First-principles data

Q: What does ωB97X-D3(BJ) give for the gas-phase oxidative addition Rh(EtCp)(CO) + HBr → RhH(EtCp)Br(CO)?
A: The Hirshfeld charge on Rh in the product is 0.31 e.